MgNi<sub>2</sub>Ga [P6<sub>3</sub>/mmc, #194] | PET-OMat-S (machine-learned potential) | bulk modulus B: 96 GPa
NbVAl<sub>6</sub> [P4/mmm, #123] | DFT (LDA) | ΔH<sub>f</sub>: -0.36 eV per atom
Ga<sub>2</sub>Sc<sub>2</sub>AlN<sub>5</sub> [R3m, #160], pressure: 3 GPa | evGW0@r2SCAN | calculated band gap: 1.92 eV
ordered Rb<sub>0.8</sub>Na<sub>0.2</sub>H [R-3m, #166] | DFT (r2SCAN) (remark: without LO-TO splitting) | highest Γ-point phonon frequency: 795 cm^-1
ordered NbSe<sub>0.75</sub>S<sub>0.25</sub> [P-6m2, #187], pressure: 10 GPa | HSE12s+SOC | calculated band gap: 0.00 eV
AuCuF6 [R-3] | SG4 | min. optical phonon freq. at Γ (imag. as negative): 67.25 cm^-1
W3MoS4O4 [Pm], -3% uniaxial strain along [100] | HSE06+D3(BJ) | calculated direct band gap: 1.965 eV
TiAl<sub>2</sub> [Cmcm, #63] | hybrid DFT (HSE06) (remark: doubtful: it includes the strain energy of another functional's geometry) | ΔH<sub>f</sub>: -0.38 eV per atom
Y<sub>3</sub>AgAu<sub>2</sub>Cu<sub>3</sub>In<sub>3</sub> [Imm2, #44] | hybrid DFT (HSE06) | average volume per atom: 19.8 Å³ per atom
InAl<sub>3</sub>P<sub>3</sub>Sb [P3m1, #156] | DFT (LDA) (remark: without LO-TO splitting) | highest Γ-point phonon frequency: 450 cm^-1
K<sub>2</sub>H<sub>2</sub>Te [C2/c, #15] | r2SCAN+SOC | ΔH<sub>f</sub>: -0.73 eV per atom
Ba<sub>2</sub>ScO<sub>3</sub> [Immm, #71], ε_[001] = -0.75%, uniaxial | MACE-MPA-0 (machine-learned potential) | energy relative to the unstrained structure: 0.332 meV per atom | axial stress under uniaxial loading (tensile positive): -0.732 GPa
KRbNa<sub>2</sub>ZrTe<sub>4</sub> [P2, #3] | DFT (PBEsol) (remark: without LO-TO splitting) | highest Γ-point phonon frequency: 242 cm^-1
ZrAu2Al [P63/mmc] | WC+SOC | DOS near E<sub>F</sub> (about ±0.2 eV): 0.535 states/eV per atom
LaCuNiGe<sub>2</sub> [I-4m2, #119] | r2SCAN+rVV10 | DOS near E<sub>F</sub> (about ±0.2 eV): 0.429 states/eV per atom
ordered CdS<sub>0.2</sub>Te<sub>0.8</sub> [R3m, #160] | r2SCAN+rVV10 | average volume per atom: 32.6 Å³ per atom